wz-Al0.75Sc0.25N with O impurities on 6.25% of anion lattice sites, compensated by vacancies on 2.08% of cation lattice sites, (0001) film at -2% biaxial strain, one quasi-random Al35Sc12N45O3 cell; PBEsol (remark: the same calculation in r2SCAN+rVV10 missed its lab check); squared thickness-mode coupling factor k_t²: 8.7 %
cubic NaPt3O4 (space group Pm-3n, No. 223), r2SCAN structure; HSE06 + Boltzmann transport with a constant mean free path (remark: the same calculation in r2SCAN missed its lab check); ordinary Hall coefficient R_0 in the weak-field limit at 295 K (negative for electron-like carriers): 0.172 ×10⁻¹⁰ m³/C
freestanding (101)-oriented Hf0.5Zr0.5O2 thin film 8 cation layers thick, cut from the ferroelectric orthorhombic Pca2_1 phase, polar axis c, Hf and Zr in alternate planes, with 3 H2O taken up on each face per 37 Å² cell; r2SCAN+rVV10 (remark: not checked against measurements; it may have no barrier to the lower form; sensitive to the arrangement of H; only metastable; the k-mesh can miss a band edge); depth of the bulk conduction band minimum below the vacuum level of the positive polar face: 0.11 eV; electron affinity χ of the negatively poled surface, referenced to the bulk conduction band minimum: 2.96 eV
reaction YHCl2(g) → YCl2(g) + H(g); ωB97M-V//ωB97X-D3(BJ) (remark: not checked against measurements); bond dissociation energy (BDE) at 0 K: 3.08 eV
one Ru atom on free-standing pristine graphene, at 4% biaxial tension; HSE06+rVV10 on r2SCAN+rVV10 geometries (remark: the same calculation in r2SCAN+rVV10 missed its lab check); binding strength at the deepest site, measured from the isolated atom (positive if bound): 1.87 eV; saddle-point energy for permeation relative to the free atom: 4.80 eV
Cl substituting for Al at the (101)[010] symmetric tilt grain boundary in θ-CuAl2, one solute atom per 0.92 nm²; r2SCAN (remark: not checked against measurements; a lower structure of the clean boundary exists); free-surface minus interface segregation energy per solute atom (Rice-Wang, negative = embrittling), with the most stable site on either fracture surface: -1.63 eV; change in ideal work of separation per area, solute in its most stable free-surface site on either side: -0.28 J m⁻²; E(solute at its most stable site on either fracture surface) − E(solute substituted in bulk CuAl2): -2.76 eV
rhombohedral ZnInGaO4 (space group R3m, No. 160), Li_In defect; r2SCAN (remark: this charge state isn't settled); nearest-neighbour Li–O distance, charge state +1: 1.87 Å; lithium displacement from the lattice site in the +1 charge state: 0.58 Å; nearest-neighbour Li–O distance, charge state -1: 2.02 Å; lithium displacement from the lattice site in the -1 charge state: 0.27 Å; nearest-neighbour Li–O distance, charge state -2: 2.18 Å; lithium displacement from the lattice site in the -2 charge state: 0.06 Å
hydroxylated m-ZrO2(-111) surface (4.5 bridging OH/nm²), reaction O-H* + Hf(NO3)4 → O-Hf(NO3)3* + HNO3, 1.33 nm² cell, gas at 10 Pa; transition-state theory on r2SCAN+rVV10 (remark: not checked against measurements); activation energy from the local Arrhenius slope for gaseous product desorption at 250 °C: 0.98 eV; log10 of the pre-exponential factor for product desorption in s⁻¹ at 250 °C: 18.4; log10 k_des (k_des in s⁻¹) for the gaseous product at 250 °C: 9.0
Cl incorporated on an interfacial Al lattice site in a commensurate NiAl(110)/Ru(0001) heterostructure, one solute atom per 0.93 nm², matched at 8:15 surface cells, rotated by 30°, Ru strained by -0.2% and -2.2%; RPBE (remark: not checked against measurements; an idealized interface, with no sites tried inside the Ru); E_seg at the most stable segregation site, relative to a substitutional site in bulk NiAl (negative if bound): -0.63 eV
hydrogen-terminated silicon (110) surface with one H atom on each topmost Si, reaction Si-H* + SiMe3(NMe2) → Si-NMe2* + SiHMe3 (SiMe3(NMe2) = (dimethylamino)trimethylsilane), 1.25 nm² cell, gas at 10 Pa; transition-state theory on rev-vdW-DF2//r2SCAN+rVV10 (remark: this method missed its lab check on sticking probabilities; with estimated vibrations); log10 of the rate constant from the adsorbed state in s⁻¹ at 250 °C: -12.1
wurtzite CoO(0001) with 5.7 bridging OH per nm² (a model of native cobalt oxide), reaction O-H* + HfCp(OMe)3 → O-Hf(C5H5)(OMe)2* + MeOH (HfCp(OMe)3 = (cyclopentadienyl)trimethoxohafnium), 1.40 nm² cell, gas at 10 Pa; transition-state theory on r2SCAN+rVV10 (remark: this method missed its lab check on sticking probabilities); log10 of the rate constant of the reverse reaction in s⁻¹ at 250 °C: 12.4; log10 of the reactive sticking probability at 250 °C: 0.0
unsupported (100) slab of rutile TiO2 (space group P42/mnm) containing 10 cation layers, bare; one-shot HSE06 on r2SCAN+rVV10 orbitals and geometries (remark: not checked against measurements; one-shot gaps come out too wide in this compound; the k-mesh can miss a band edge); electron affinity E_ea of the termination with the higher vacuum energy: 4.54 eV; electron affinity relative to the lower of the film's two vacuum levels: 4.51 eV; calculated band-gap energy (counting any surface states): 3.96 eV
reaction Rh(CH2CHCH2)2* + O* → Rh(CH2CHCH2)* + CH2CHCH2O* on the Rh(111) surface; rev-vdW-DF2 (remark: this method puts whole depositions too far uphill); reaction energy with each species adsorbed separately: 0.54 eV
HBr adsorbed on Al/Sc-terminated Al3Sc(111); r2SCAN+rVV10//rev-vdW-DF2 (remark: the same calculation in rev-vdW-DF2 missed its lab check; some starts fell apart, so it may be short-lived); binding energy to the surface (negative if bound): -0.42 eV
the reaction B2* → 2 B* on Si-terminated IrSi(011) (axes b < a < c); harmonic transition-state theory on rev-vdW-DF2 (remark: this method missed its lab check on barriers); log10(k_f/s⁻¹) at 200 °C: -1.4; log10(k_f/s⁻¹) at 300 °C: 1.1; log10(k_f/s⁻¹) at 400 °C: 2.9; log10 of the reverse rate constant in s⁻¹ at 300 °C, per site at unit coverages: 9.1
surface-fluorinated α-Al2O3(0001), 10.2 F nm⁻², reaction Al(PMe3)* + PMe3(g) → Al(PMe3)2* at a top Al atom (originally bonded to 3 F and 3 O), in a rebuilt form of the surface, 1.37 nm² cell; HSE06-D3(BJ)//r2SCAN+rVV10 (remark: not checked against measurements; a state may be metastable; the starting site has a lower form; the surface has many rebuilt forms, and lower ones may exist); reaction energy of the ligand's uptake: -0.27 eV